Calculations on Ga₄In₅Ag (P4/mmm, no. 123) with r2SCAN yield a Fermi-level density of states of 0.42 per eV per atom.

With r2SCAN, we obtain for MgRh2Si2 (I4/mmm) a Fermi-level density of states of 0.35 per eV per atom.

Calculations on V₂FeSe₅ (Cmcm, no. 63) with r2SCAN+rVV10 yield a Fermi-level density of states of 0.39 per eV per atom.

With r2SCAN+U, we obtain for Fe₂Ba₃O₇ (I4/mmm, no. 139) a Fermi-level density of states of 0.18 per eV per atom.

With r2SCAN, we obtain for GaZnEr (P6₃mc, no. 186) a Fermi-level density of states of 0.12 per eV per atom.

With r2SCAN, we obtain for RhSrP (P2₁3, no. 198) a Fermi-level density of states of 0.22 per eV per atom.

Calculations on Mg2Zn3Ga8 (C2/m) with r2SCAN yield a Fermi-level density of states of 0.25 per eV per atom.

Calculations on RbMnUS3 (Cmcm) with r2SCAN+rVV10 yield a Fermi-level density of states of 0.21 per eV per atom.

With r2SCAN, we obtain for Ni₂Y₆N (P2₁/c, no. 14) a Fermi-level density of states of 0.98 per eV per atom.

With r2SCAN, we obtain for CaNi2Al9 (P6/mmm) a Fermi-level density of states of 0.32 per eV per atom.

Calculations on Mg2Cu3Ge (P63/mmc) with r2SCAN yield a Fermi-level density of states of 0.21 per eV per atom.

With r2SCAN, we obtain for AlRhCrTi (F4̄3m, no. 216) a Fermi-level density of states of 0.79 per eV per atom.